{"compound": "reaction Ru(cymene)(chd)* → Ru(cyclo[C(C(CH3)2)CHCHC(CH3)CHCH])(chd)* + H* on Ru(0001) precovered with 7.5 O per nm²", "system": "1.59 nm² cell, chd: 1,3-cyclohexadiene, cymene: p-cymene", "method": "harmonic transition-state theory on rev-vdW-DF2", "remark": "this method missed its lab check on clean surfaces' barriers; any barrier to entering the layer is left out; may be too fast, as any rise to the separated fragments isn't counted", "log10(sr) at 300 °C, with sr the reactive sticking coefficient without blocking by the layer": -0.1}
{"compound": "the reaction MoCp(CO)2(NO)* → MoCp(CO)(NO)* + CO* on Mo(321) precovered with 10.8 H per nm²", "system": "1.67 nm² cell", "method": "harmonic transition-state theory on optB88-vdW//rev-vdW-DF2", "remark": "the same calculation in rev-vdW-DF2 missed its lab check on clean surfaces' barriers; may be too fast, as any rise to the separated fragments isn't counted", "log10(sr) at 300 °C, with sr the reactive sticking coefficient without blocking by the layer": 0.0}